We ran r2SCAN on an ordered In₀.₂₅Al₀.₇₅As(010) slab (Cm, no. 8) (6.1 Å slab) and found that its calculated minimum direct band gap is 1.246 eV.
We ran PBE on a neutral Al-on-Ga antisite in GaAlNAs (P3m1) (36-atom cell) and found that its mean outward displacement of first-shell atoms from the defect site is -0.027 Å and its largest displacement magnitude among host-lattice atoms is 0.041 Å.
When a B4 magnesium oxide(112̄0) slab (8.3 Å slab) is calculated with PBE, the valence band maximum below the vacuum level is 5.57 eV. Experimentally, MgO (Fm-3m) has an ionisation energy of 6.7 eV (MIES).
We ran HSE03 on Mg₄Zn₃O₇ (C2/m, no. 12) and found that its calculated Eg is 3.85 eV.